DFT results

r2SCAN+rVV10 run on La2Au3Sb [Pmm2] finished: rigidity modulus = 27 GPa, E = 74 GPa
r2SCAN run on ScNiP [Pnma], He_{i} defect finished: binding energy of a single interstitial He atom = -2.96 eV, excess volume of the cell with one added He atom over the pristine cell = 6.5 Å^3, change in total cell magnetisation on addition of one helium atom = 0.00 Bohr magnetons
r2SCAN+rVV10 run on TeSe [P1] finished: calculated density = 5.69 g cm⁻³, energy relative to competing phases = 2 meV/atom, cohesion energy = 2.62 eV atom⁻¹
the study of doping limits (r2SCAN, against HSE06's band edges) run on SnTa2O6 [Pnma] finished: p-type Fermi-level pinning energy above the valence-band maximum = 1.07 eV
r2SCAN+rVV10 run on AgZn2AlTe4 [I-42m], V_{Te}^{×} defect finished: net magnetic moment of the vacancy supercell relative to the pristine supercell = 0.00 Bohr magnetons
r2SCAN run on NdNiAl [P-62m] finished: atomic volume = 19.3 Å³/atom
r2SCAN run on Rh4AlSi3 [R3] finished: rigidity modulus = 85 GPa, E = 226 GPa
r2SCAN+rVV10 run on La3Si2 [P4/mbm] finished: formation energy per atom = -0.71 eV atom⁻¹
RPBE run on (001)-oriented Ruddlesden-Popper Ba2ZrO4 surface [I4/mmm] (remark: on (001), next to Ba and O) finished: RPBE dissociative adsorption energy of H2 (adjacent fragments) = 0.10 eV
RPBE run on (0001)-oriented hafnium tin carbide MAX phase surface [P63/mmc], slab: large finished: H adsorption energy (RPBE) = -1.311 eV
r2SCAN+rVV10 run on ruarsite (RuAsS) [P21/c], neutral As vacancy, As-rich finished: formation energy = 3.49 eV
r2SCAN run on Sc6As5Se [C2/m] finished: net spin moment = 0.00 μB/atom
r2SCAN+D4 run on (11-20)-oriented HfSeS surface [P3m1] finished: surface energy γ = 0.92 J/m2
r2SCAN+rVV10 run on (0001)-oriented K6CdTe4 surface [P63mc] finished: surface energy γ = 0.32 J/m2
r2SCAN, for its lowest face run on Ruddlesden–Popper bilayer strontium ruthenate [I4/mmm] finished: surface energy γ = 0.74 J/m2, electron work function = 2.17 eV
r2SCAN+rVV10 run on triclinic CaGe2O5 finished: rigidity modulus = 71 GPa, E = 182 GPa
r2SCAN run on Ba2MnZn2As2O2 [I4/mmm] finished: atomic volume = 19.3 Å³/atom
r2SCAN+rVV10 run on chalcopyrite copper gallium diselenide [I-42d] finished: calculated density = 5.62 g cm⁻³, energy relative to competing phases = -39 meV/atom, cohesion energy = 3.70 eV atom⁻¹; vs measured: density 5.57 g/cm³ (chalcopyrite, X-ray density, X-ray diffraction), cohesive energy 3.456 eV per atom (mass spectrometry)
HSE06 run on Ca3PN [Pm-3m] finished: net spin moment = 0.00 μB/atom
r2SCAN+rVV10 run on (110)-oriented BaHgSe2 surface [Pmc21] finished: surface energy γ = 0.58 J/m2
DD-r2SCANH with spin-orbit coupling run on TlIn3S5 [C2/m] finished: computed electronic band gap = 2.86 eV
r2SCAN+rVV10 run on VGa15Bi8P8 [C2] finished: calculated density = 6.25 g cm⁻³, energy relative to competing phases = 119 meV/atom, cohesion energy = 3.27 eV atom⁻¹
r2SCAN run on MoOsBe [Pnma] finished: atomic volume = 12.4 Å³/atom
r2SCAN run on spinel mercury chromium selenide finished: formation energy per atom = -0.70 eV atom⁻¹